Compound & System & Functional & Nuclear quadrupole coupling constant (NQCC) of gallium-69 [MHz] & Voronoi spin population of the atom [electrons] \\
\hline
wurtzite gallium mononitride & gallium-site osmium, charge +2, spin 1/2, about Cs symmetry, nucleus: Ga with 4 N at 1.93 to 2.03 Å, 3.27 Å from the atom with the most spin, mean of 2 alike & r2SCAN on HSE06 geometries & 24.0 & 0.007 \\